| crystal | symmetry | functional | result |
|---|---|---|---|
| MoGaO4 | I4_1md | r2SCAN+U | O 2p electron count per atom (filled states) 4.9; barycentre of the filled part of the O 2p band referenced to the valence band edge Ev -3.02 eV |
| SnCoY3 | P2_1/m | DFT-r2SCAN | Y 4d electron count per atom (filled states) 2.1; occupied Y 4d band centre relative to EF -1.63 eV; Co 3d electron count per atom (filled states) 7.8; occupied Co 3d band centre relative to EF -1.94 eV; Sn 5s electron count per atom (filled states) 1.3; occupied Sn 5s band centre relative to EF -7.54 eV |
| Cu2ScGe2 | I4/mmm | DFT-r2SCAN | Sc 3d electron count per atom (filled states) 1.9; occupied Sc 3d band centre relative to EF -2.23 eV; Cu 3d electron count per atom (filled states) 9.7; occupied Cu 3d band centre relative to EF -3.81 eV; Ge 4s electron count per atom (filled states) 1.4; occupied Ge 4s band centre relative to EF -9.70 eV |
| Ga2PdLaGe | Imm2 | DFT-r2SCAN | Ge 4p electron count per atom (filled states) 2.8; occupied Ge 4p band centre relative to EF -3.39 eV |
| In3Ru2La2 | P-1 | DFT-r2SCAN | In 5s electron count per atom (filled states) 1.1; occupied In 5s band centre relative to EF -6.07 eV; In 5p electron count per atom (filled states) 2.0; occupied In 5p band centre relative to EF -2.74 eV |
| ZnFe2Sc3 | P4/mmm | DFT-r2SCAN | Sc 3d electron count per atom (filled states) 2.0; occupied Sc 3d band centre relative to EF -1.59 eV; Fe 3d electron count per atom (filled states) 6.8; occupied Fe 3d band centre relative to EF -2.36 eV; Zn 3d electron count per atom (filled states) 9.9; occupied Zn 3d band centre relative to EF -7.13 eV |
| YSr2SbO6 | R-3 | DFT-r2SCAN | O 2p electron count per atom (filled states) 5.1; barycentre of the filled part of the O 2p band referenced to the valence band edge Ev -1.57 eV |
| AmBi2O4Br | P4/mmm | DFT-r2SCAN | Bi 6s electron count per atom (filled states) 1.7; occupied Bi 6s band centre relative to EF -10.07 eV; Bi 6p electron count per atom (filled states) 1.4; occupied Bi 6p band centre relative to EF -5.22 eV; Am 6d electron count per atom (filled states) 1.1; occupied Am 6d band centre relative to EF -4.80 eV |
| ordered AuIn0.8Ga0.2 | P1 | DFT-r2SCAN | Ga 4s electron count per atom (filled states) 1.4; occupied Ga 4s band centre relative to EF -6.14 eV; Ga 4p electron count per atom (filled states) 2.1; occupied Ga 4p band centre relative to EF -4.01 eV |
| FeSn3P6O24 | R3 | r2SCAN+U | Fe 3d electron count per atom (filled states) 5.6; barycentre of the filled part of the Fe 3d band referenced to the valence band edge Ev -5.21 eV; Sn 5s electron count per atom (filled states) 0.6; barycentre of the filled part of the Sn 5s band referenced to the valence band edge Ev -8.42 eV; Sn 5p electron count per atom (filled states) 0.9; barycentre of the filled part of the Sn 5p band referenced to the valence band edge Ev -5.71 eV |
| AgNi4Zr | F-43m | DFT-r2SCAN | Zr 4d electron count per atom (filled states) 3.2; occupied Zr 4d band centre relative to EF -2.70 eV; Ni 3d electron count per atom (filled states) 8.9; occupied Ni 3d band centre relative to EF -1.90 eV; Ag 4d electron count per atom (filled states) 9.7; occupied Ag 4d band centre relative to EF -5.25 eV |
| MnPuF6·3H2O | Cc | r2SCAN+U | O 2p electron count per atom (filled states) 5.0; barycentre of the filled part of the O 2p band referenced to the valence band edge Ev -5.16 eV; H 1s electron count per atom (filled states) 0.3; barycentre of the filled part of the H 1s band referenced to the valence band edge Ev -8.09 eV; F 2p electron count per atom (filled states) 5.6; barycentre of the filled part of the F 2p band referenced to the valence band edge Ev -4.19 eV |